First-principles data

formula & case & method & remark & core-level Ir 4f7/2 binding energy (from the Fermi level, calibrated to one measured line) [eV] & core-level Ir 4f7/2 binding-energy shift (relative to the substrate's own line) [eV] & initial-state part of the Ir 4f7/2 shift (relative to the substrate's own line) [eV] & final-state (screening) part of the Ir 4f7/2 shift (relative to the substrate's own line) [eV] \\
\hline
bare Ir(111) surface & surface Ir atom (bonded to 9 Ir, and to C of the adsorbate; 0.1 Å above the adsorbate-free surface's top heavy atom; one of 3 alike) beside the adsorbed product of the step Pt(MeCp)Me3 → C9H15Pt* + H* (Pt(MeCp)Me3 dissociates at a C-H bond of the ring's methyl), at a coverage of 0.98/nm² & r2SCAN ΔSCF on r2SCAN+rVV10 geometries & its lab check passed, but had no case like this; the product may have lower forms & 60.55 & -0.26 & -0.37 & 0.11 \\